Computed values

formula  symmetry  system  method  remark  result  measured
TiGeO4  I-4m2  -  DFT-r2SCAN  doubtful: two programs disagree under PBEsol  mean lattice thermal conductivity at 300 K 22.51 W/(m K); lattice thermal conductivity across the c axis at 300 K 24.90 W/(m K); lattice thermal conductivity along the c axis at 300 K 17.73 W/(m K); mean lattice thermal conductivity at 300 K with a single isotope of each element 22.92 W/(m K)  -
Ta2HfMoP4  Pmm2  -  MACE-MPA-0 (machine-learned potential)  -  lowest optical phonon at the zone centre (negative if imaginary) 78.17 cm⁻¹  -
Ta-Rh-Co compound TaRhCo4  F-43m, #216  -  DFT-PBEsol  -  bulk modulus 248 GPa  -
Ba6Sr2CaZn3  Cmm2  -  r2SCAN+SOC  -  density of states within about 0.4 eV of the Fermi level 1.124 states/eV per atom; energy of mixing from Ba2SrZn and Ba2CaZn in the P4mm structure 1.951 meV/atom  -
lead lanthanum tin oxide PbLa2SnO6  R3, #146  -  DFT-r2SCAN  -  elastic constant C13 73.81 GPa; elastic constant C33 72.37 GPa; elastic constant C44 40.34 GPa; Poisson's ratio (Hill average) 0.334; longitudinal speed of sound in a polycrystal 4.399 km/s; transverse speed of sound in a polycrystal 2.196 km/s  -
bismuth oxytelluride  I4/mmm, #139  +2% [001] uniaxial strain  TM  -  volume 20.2 Å³ per atom  -
Li5Br4F  R-3m, #166  -  DFT-r2SCAN  -  hole mass (harmonic mean over directions) 1.128 m_e  -
rubidium scandium oxide RbScO2  I-42d, #122  -  MACE-MPA-0 (machine-learned potential)  -  shear modulus (Hill average) 15.74 GPa; Young's modulus (Hill average) 42.75 GPa; elastic constant C11 92.34 GPa; elastic constant C12 37.07 GPa; elastic constant C13 43.46 GPa; elastic constant C33 47.65 GPa  -
Ga3Al3B2P8  R3m  -  DFT-PBEsol  -  hole mass (harmonic mean over directions) 0.333 m_e; shear modulus (Hill average) 55.09 GPa; Young's modulus (Hill average) 138.7 GPa; elastic constant C11 167.6 GPa; elastic constant C12 55.64 GPa  -
bismuth sulphide  C2/c, #15  -  r2SCAN+D3(BJ)  -  highest zone-centre vibration of the computed cell 295.5 cm⁻¹  -
dimagnesium silicate  P-3m1, #164  +1.2% [1-100] uniaxial strain  HSE06+BSE  -  refractive index at 589 nm with excitons 1.752  unstrained Mg2SiO4 (olivine): refractive index 1.651 (at 589 nm, mean index)
BaHfBi2  R-3m  -  DFT-r2SCAN  -  density of states within about 0.2 eV of the Fermi level 0.182 states/eV per atom; mean Fermi velocity 5.534 10⁵ m/s  -
Ca2Co4B4ON  Cmmm  -1.2% uniaxial strain along [100]  CHGNet 0.3.0 (machine-learned potential)  without LO-TO splitting  top optical phonon 1028 cm⁻¹  -
ZnReO3  R-3  -  SevenNet-0 (machine-learned potential)  doubtful: it relaxed to a cell whose proportions differ from the given one's by over 8%; without LO-TO splitting  top optical phonon 635 cm⁻¹  -
tetragonal calcium dichloride  -  -  DFT-PBEsol  -  energy of formation -2.44 eV per atom  CaCl2 (Pnnm): formation enthalpy -795.4 kJ/mol (298 K)
GaAlAsSb  P3m1, #156  under biaxial strain of -3.6% in the (0001) plane  PET-OMat-S (machine-learned potential)  -  volume 25.2 Å³ per atom  -
Cs3H2F  Immm, #71  under biaxial strain of -0.75% in the (001) plane  r2SCAN+D3(BJ)  -  volume 29.2 Å³ per atom  -
SrAu4ZnIn  I-4m2  -  SevenNet-l3i5 (machine-learned potential)  -  energy of formation -0.46 eV per atom  -
Ag2SiSe3  Cmc2_1, #36  -  DFT-PBEsol  -  mean electron mass 0.09 electron masses  -
NbMoSe3Te  P3m1  -  HSE06+D3(BJ)  -  theoretical band gap 0.00 eV  -
Mg3Hf2ZrPd6  Immm  -  DFT-PBEsol  -  lowest optical phonon at the zone centre (negative if imaginary) 48.94 cm⁻¹  -
Zr2SiPTe2  P-4m2, #115  -  rev-vdW-DF2  -  lowest optical phonon at the zone centre (negative if imaginary) 64.19 cm⁻¹  -
lanthanum ruthenium iridium boride LaRuIrB2  I-4m2, #119  -  HSE12s  -  volume 15.7 Å³ per atom  -
magnesium metavanadate  C2/m, #12  -  DFT-PBEsol  -  static permittivity 11.5  -
Bi3AsS3Te3  Pm  -  r2SCAN+D3(BJ)  -  hole mass (harmonic mean over directions) 0.241 m_e  -
Mo-Ni-Al compound MoNi2Al  P4/mmm, #123  -  DFT-r2SCAN  -  lattice constant a 2.675 Å; lattice constant c 6.858 Å; density 8.135 g/cm³; mean distance to the nearest neighbour 2.505 Å  -
LiZrPdGa  F-43m  -  PET-OMAD-S+D3(BJ) (machine-learned potential)  without LO-TO splitting  top optical phonon 410 cm⁻¹  -
ScRh2PtB  P4/mmm  -  DFT-r2SCAN  without LO-TO splitting  top optical phonon 619 cm⁻¹  -
Zr-Co-Ag compound Zr2Co2Ag  Immm, #71  under biaxial strain of +0.75% in the (001) plane  DFT-r2SCAN  -  volume 16.7 Å³ per atom  -
Tl2In3Cl2Br3  Cm, #8  -  DFT-PBEsol  -  elastic Debye temperature 113.7 K  -
cobaltous oxide  P4_2/mmc, #131  fixed CrO cell  DFT-PBEsol  -  net moment 0.53 μB per atom  -
PtSiS  Pca2_1, #29  5 GPa  DFT-HSE06  -  theoretical band gap 1.94 eV  -